Computed values

Q: What does rev-vdW-DF2 give for the reaction cyclo[C(CH2)CCHCHCH]* → cyclo[C(CH2)CCCHCH]* + H* on Al-terminated D023-ZrAl3(110) (remark: this method missed its lab check)?
A: The intrinsic activation energy of the surface step, from the adsorbed reactant is 1.20 eV.

Q: What does optB86b-vdW on r2SCAN geometries give for vacancy-mediated Au diffusion in ditantalum carbide in P-3m1 (on Ta's site, paired with a vacancy of Ta) (remark: the same calculation in r2SCAN missed its lab check)?
A: The activation energy for diffusion with a frozen-in vacancy concentration is 1.92 eV.

Q: What does r2SCAN ΔSCF on r2SCAN+rVV10 geometries give for an F atom (in C5HF6O2; bonded to C; F-C 1.33 Å; one of 3 alike) of reacted hexafluoroacetylacetone (enol) (split into C5HF6O2 (on Hf) and H (on O)) on fluorinated monoclinic HfO2(001), with 7.6 bridging F per nm² (coverage 0.95 per nm²) (remark: its lab check passed, but had no case like this; one of several forms of this termination; the surface is metastable, as it has a lower form; other products may be lower)?
A: The E_B(F 1s) (adsorbate-free surface E_vac = 0, calibrated to one experimental line) is 693.81 eV.

Q: What does DD-PBE0 on HSE06 geometries give for an O vacancy paired with a C dopant on an O site in monoclinic gallia (charge -1, spin 1/2, on the O site with 3 Ga at a mean 1.91 Å and the O site with 4 Ga at a mean 2.01 Å, about Cs symmetry, nucleus: C with 4 Ga at 1.93 to 1.96 Å, part of the defect, 4.1 Å from the atom with the most spin) (remark: this charge is never the stable one)?
A: The carbon-13 contact hyperfine coupling is 33.3 MHz, the anisotropic ¹³C HFC A_aniso (A∥ = A_iso + 2A_aniso) is 5.03 MHz and the net unpaired spin inside the atomic Voronoi polyhedron is 0.052 electrons.

Q: What does harmonic transition-state theory on rev-vdW-DF2 give for the reaction NiCl2* + Al* → AlCl* + NiCl* on Ni(111) (remark: this method missed its lab check on barriers; the saddle is only one stage's, and another may be higher; DFT didn't follow the whole path)?
A: The log10 of the backward rate constant in site⁻¹ s⁻¹ at 300 °C and unit coverages is 9.2.

Task: estimate the binary-encounter-Bethe (BEB) theory on Hartree-Fock orbitals with an ωB97M-V threshold result for gaseous GeCl3(OPh) (name: trichloro(phenoxy)germane) (remark: this method missed its lab check).
Answer: peak total electron-impact ionisation cross-section 24.2 Å²

Task: estimate the optB88-vdW//rev-vdW-DF2 result for the decomposition of adsorbed Ru(acac)3 to adsorbed Ru(acac)2 and adsorbed acetylacetonate on the ruthenium (0001) surface precovered with 13.2 aluminum atoms per square nanometer (1.59 nm² cell, acac: acetylacetonate) (remark: the same calculation in rev-vdW-DF2 missed its lab check on clean surfaces' barriers; the surface itself rearranges; the search may have missed a lower arrangement of the layer; DFT didn't follow the whole path).
Answer: intrinsic activation energy of the surface step, from the adsorbed reactant 0.36 eV and E_TS relative to the gas-phase reactant -2.52 eV

Task: estimate the optB88-vdW//rev-vdW-DF2 result for cyclo[C(CH3)CH(SiI2)CHCHCH]/ScSi(010), Sc/Si termination, axes c < a < b (remark: the same calculation in rev-vdW-DF2 missed its lab check; some starts fell apart, so it may be short-lived).
Answer: E_f (vs. CH4(g), SiH4(g), HI(g), H2(g)) 1.71 eV

Task: estimate the r2SCAN+rVV10 result for the reaction 1/2 Cl2(g) → Cl(surface) on palladium (111) surface, bare before adsorption, with 3.8 × 10¹⁴ Cl atoms/cm² adsorbed (0.79 nm² cell) (remark: this method missed its lab check; its electronic state is in doubt; r2SCAN+rVV10's magnetism here may be an artefact).
Answer: mean energy change of the reaction on going from zero to this coverage -2.11 eV and mean ΔE_rxn from 1.3 nm⁻² up to this coverage -2.11 eV

Q: What does HSE06 on r2SCAN geometries give for an O atom (bonded to 4 Zn at 1.91 to 2.03 Å) in In-Zn-O in the amorphous phase (In:Zn at. ratio 1:3) (defect-free, quenched sample 5) (remark: such values missed their lab check; a learned potential made the glass)?
A: The ¹⁷O NMR quadrupolar coupling parameter C_Q is 1.17 MHz.

Task: estimate the result of a collision-limit estimate on CCSD(T)//PBE0-D3(BJ) for the gas-phase reaction BMe2(SiH3) → BMe(SiH3) + Me (remark: not checked against measurements).
Answer: common logarithm of an upper bound on the high-pressure-limit rate constant in s⁻¹ at 200 °C -26.9, common logarithm of an upper bound on the high-pressure-limit rate constant in s⁻¹ at 300 °C -19.0 and common logarithm of an upper bound on the high-pressure-limit rate constant in s⁻¹ at 400 °C -13.4

Q: What does PBEsol give for perovskite SrTiO3 with 4 Ba for Sr in 8 formula units (one quasi-random cell, (110) film at -2% biaxial strain, space group Ama2, pseudocubic axes a ≤ b) (remark: not checked against measurements; for one orientation of the dopants; omits the quantum motion that keeps real SrTiO3 non-polar; includes local shifts around the defects)?
A: The average polar displacement of Ti along a is 0.087 Å, the average polar displacement of Ti along b is 0.087 Å and the average polar displacement of Ti along c is 0.000 Å.

Q: What does r2SCAN+rVV10 give for the reaction Ti(NMe2)4 → Ti(NMe2)3* + NMe2* (dissociative adsorption) on bare Ge(100), with buckled dimers (p(2×2)) (1.28 nm² cell) (remark: this method missed its lab check on barriers; a higher saddle may lie on the way; the saddle covers only a later part of the step)?
A: The transition-state energy relative to the separated reactants is -1.49 eV.

Q: What does r2SCAN give for an O atom (bonded to 2 In and 1 Ga; 3.59 Å from the defect) at interstitial H (charge -1; as H on metal; nearest metals In at 1.9 Å, In at 2.2 Å, Ga at 2.8 Å, Zn at 2.9 Å and In at 2.9 Å) in amorphous In-Ga-Zn oxide (In:Ga:Zn = 3:1:1) (remark: such values missed their lab check; a learned potential made the glass; usually not the lowest form at this charge)?
A: The ¹⁷O NMR quadrupolar coupling parameter C_Q is 5.11 MHz and the electric-field-gradient (EFG) asymmetry η is 0.30.

Task: estimate the harmonic transition-state theory on r2SCAN+rVV10//rev-vdW-DF2 result for *CHCHCHCHCO + *O → *CCHCHCHCO + *OH on Pt(111) (remark: the same calculation in rev-vdW-DF2 missed its lab check on barriers).
Answer: log10 of the site-normalized forward rate constant in s⁻¹ at unit coverages, 200 °C -2.7, log10 of the site-normalized forward rate constant in s⁻¹ at unit coverages, 300 °C 0.1, log10 of the site-normalized forward rate constant in s⁻¹ at unit coverages, 400 °C 2.1 and log10 of the backward rate constant in site⁻¹ s⁻¹ at 300 °C and unit coverages -0.6

Task: estimate the r2SCAN on HSE06 geometries result for a W dopant on a Hf site paired with an Al dopant on a Hf site in ordered Hf0.5Zr0.5O2 in Pc (polar orthorhombic phase, Hf and Zr in alternate (001) planes, charge -2, spin 3/2, about C1 symmetry, nucleus: W with 6 O at 2.07 to 2.17 Å, part of the defect and with the most spin) (remark: transition-metal guests' couplings missed their lab check; the orbital term is left out, and may be large; the isotropic part lacks core polarization; in a test radical the isotropic part was over 25% off the all-electron value).
Answer: axial part b of the tungsten-183 hyperfine interaction (A∥ = a_iso + 2b) 2.76 MHz

Task: estimate the rev-vdW-DF2 result for the band of the antisymmetric Si-H stretch of SiH3 bonded to Si (one mode per cell) at the reacting site after the step Si2H6(g) → Si2H5* + H* (at two bonded surface atoms (bare Si and bare Ge)) on otherwise H-covered Si(110) (1.3 nm² cell) (remark: the product may have lower forms).
Answer: d_avg of the bonds involved in the stretching mode 1.495 Å

Q: What does HSE06 on r2SCAN+rVV10 geometries give for antipolar orthorhombic (Pbca) ZrO2 with Ba on 6.25% of the cation sites and Ta on 12.5% of the cation sites (stress-free, one quasi-random Zr26Ta4Ba2O64 cell) (remark: not checked against measurements)?
A: The energy difference from the polar Pca2_1 phase, E − E(Pca2_1) is -8.8 meV per formula unit.

Task: estimate the rev-vdW-DF2 result for Ti(CH2)(CH3)(a) → Ti(CH3)(a) + CH2(a), Ti5Si3(0001), Si/Ti termination (remark: this method puts whole depositions too far uphill; the program warned about an electronic state).
Answer: reaction energy relative to isolated adsorbed species, without coadsorbate interactions -0.30 eV

Q: What does r2SCAN+rVV10 give for Pca2₁ ZrO2 with an uncompensated oxygen-vacancy concentration of 1.56% of the O sublattice ((111) film at -2% biaxial strain, Zr32O63 cell, uniform polarization reversal through the tetragonal structure) (remark: this method missed its lab check; real films switch at far lower fields)?
A: The E_c (intrinsic, max. path slope, forward) is 8.7 MV/cm and the intrinsic E_c from the steepest slope of the path (backward) is 8.6 MV/cm.

Task: estimate the LAK with a full core hole on r2SCAN geometries result for an O atom (of a hydroxyl; neighbours Ga at 1.86 Å (which has 5 O), Ga at 1.94 Å (5 O); H at 0.997 Å; 1.0 Å from the defect) at interstitial H (charge +1; as a hydroxyl; nearest metals Ga at 2.3 Å, Ga at 2.3 Å, Ga at 2.5 Å, Ga at 3.3 Å and Ga at 3.3 Å) in Ga-Zn-O in the amorphous phase (Ga:Zn at. ratio 5:1) (1 eV broadening, energy scale calibrated to ZnO's measured peak) (remark: such values missed their lab check; a learned potential made the glass).
Answer: O K-edge absorption threshold (taken at a cross-section of 0.25 Mb) 534.14 eV, O K-edge XAS centroid (528–548 eV) 540.07 eV, X-ray absorption peak energy E_p (O K edge, 1st of 4 peaks) 536.3 eV, absorption peak position E_peak at the O K edge (peak 2 of 4) 538.7 eV, E_peak (O K-edge absorption, peak 3 of 4) 540.9 eV and O K-edge XANES peak energy (peak 4 of 4) 546.2 eV

Task: estimate the RPBE at r2SCAN's lattice result for a Si dopant on an Y site paired with a F dopant on an O site in cubic yttrium(III) oxide in Ia-3 (charge +2, C1 symmetry, local vibrational mode: the 3rd highest of 4, mainly a stretch of O-Si) (remark: its lab check passed, but had no case like this).
Answer: harmonic frequency 738 1/cm

Q: What does harmonic transition-state theory on r2SCAN+rVV10//rev-vdW-DF2 give for the reaction SiH4* → SiH3* + H* on Si-terminated NbSi2(10-12) precovered with 5.2 I per nm² (1.53 nm² cell) (remark: the same calculation in rev-vdW-DF2 missed its lab check on clean surfaces' barriers; the surface itself rearranges; the layer rearranges into a higher form than its reference, and a lower one may exist)?
A: The decadic logarithm of the reactive sticking coefficient at 300 °C in the absence of blocking by the layer is -1.6.

Task: estimate the TASK result for interstitial O near the interface of amorphous HfO2 on monolayer WSe2 (0.2 Å into the monolayer WSe2 from interface 1, bonded to 1 Hf + 1 Se at charge 0, bonded to 3 Hf at charge -2) (remark: one site in one model; one charge is only metastable; the defect moves or rebonds away from this site; its depth differs with its charge; the same calculation in HSE06 missed its lab check).
Answer: E(0/-2) − E_v, 1L-WSe2 -0.25 eV and E(-1/-2) − E_v, 1L-WSe2 -1.82 eV